Formula, Space group, Theory, Compression modulus [GPa]
Ti5Ge3, P63/mcm, r²SCAN, 139
Sn3GeO8, P21/c, r²SCAN, 216